Calculated properties

* Ce2PoO2 (I4/mmm, #139): r²SCAN other spins edge below the valence band top 1.10 eV, other spins edge above the conduction band bottom 0.61 eV
* Hf2NiPt9 (P4/mmm, #123): r²SCAN mean Bader charge (Hf) 2.00 e, mean Bader charge (Ni) 0.61 e, mean Bader charge (Pt) -0.51 e